Calculations on N(CH3)3 adsorbed on Rh(111) with detailed balance with unit sticking on rev-vdW-DF2 (remark: this method missed its lab check on binding energies) yield a log10 k<sub>des</sub> (s⁻¹) at 200 °C of 3.6, a log10 k<sub>des</sub> (s⁻¹) at 300 °C of 5.9 and a log10 k<sub>des</sub> (s⁻¹) at 400 °C of 7.5.
With detailed balance with unit sticking on rev-vdW-DF2, we obtain for CH<sub>2</sub>CCH<sub>2</sub> adsorbed on the Ir(211) surface (remark: this method missed its lab check on binding energies) a log10 k<sub>des</sub> (s⁻¹) at 200 °C of -13.2, a log10 k<sub>des</sub> (s⁻¹) at 300 °C of -7.8 and a log10 k<sub>des</sub> (s⁻¹) at 400 °C of -4.0.
Calculations on MoF<sub>3</sub> adsorbed on the Mo(321) surface with detailed balance with unit sticking on r2SCAN+rVV10//rev-vdW-DF2 (remark: the same calculation in rev-vdW-DF2 missed its lab check on binding energies; some starts fell apart, so it may be short-lived) yield a log10 k<sub>des</sub> (s⁻¹) at 200 °C of -37.3, a log10 k<sub>des</sub> (s⁻¹) at 300 °C of -27.6 and a log10 k<sub>des</sub> (s⁻¹) at 400 °C of -20.9.
Calculations on RuCl4 adsorbed on Ru(0001) with detailed balance with unit sticking on RPBE//rev-vdW-DF2 (remark: the same calculation in rev-vdW-DF2 missed its lab check on binding energies) yield a log10 k<sub>des</sub> (s⁻¹) at 200 °C of -22.6, a log10 k<sub>des</sub> (s⁻¹) at 300 °C of -15.5 and a log10 k<sub>des</sub> (s⁻¹) at 400 °C of -10.6.
Calculations on SiBr2 adsorbed on Si-terminated hexagonal MoSi2(10-11) with detailed balance with unit sticking on optB88-vdW//rev-vdW-DF2 (remark: the same calculation in rev-vdW-DF2 missed its lab check on binding energies; some starts fell apart, so it may be short-lived) yield a log10 k<sub>des</sub> (s⁻¹) at 200 °C of -7.8, a log10 k<sub>des</sub> (s⁻¹) at 300 °C of -3.5 and a log10 k<sub>des</sub> (s⁻¹) at 400 °C of -0.5.
With detailed balance with unit sticking on optB88-vdW//rev-vdW-DF2, we obtain for SiBr<sub>4</sub> adsorbed on the TiSi<sub>2</sub> (131) facet terminated by silicon and titanium (C54 structure, a axis shortest, c axis longest) (remark: the same calculation in rev-vdW-DF2 missed its lab check on binding energies; a pose with a barely broken bond is lower; some starts fell apart, so it may be short-lived) a log10 k<sub>des</sub> (s⁻¹) at 200 °C of 5.0, a log10 k<sub>des</sub> (s⁻¹) at 300 °C of 6.8 and a log10 k<sub>des</sub> (s⁻¹) at 400 °C of 8.0.